rev-vdW-DF2//r2SCAN+rVV10 predicts that the reaction O-Ni(C5H5)* + H2O → O-Ni(OH)* + CpH (co-reactant's ligand exchange; following O-H* + NiCp2 → O-Ni(C5H5)* + CpH; the grafted Ni is bonded to one O of the surface) on α-cristobalite SiO2(101) with 4.9 single silanols per nm² (1.63 nm² cell) (remark: r2SCAN+rVV10 missed its lab check on barriers; a higher saddle may lie on the way) has a transition-state energy relative to the adsorbed state of 1.49 eV, a saddle-point energy relative to the separated reactants of 0.86 eV, a ΔE‡_rev (adsorbed products) of 0.47 eV and a maximum uphill energy along the full pathway through desorption, from any state to any later one of 1.59 eV.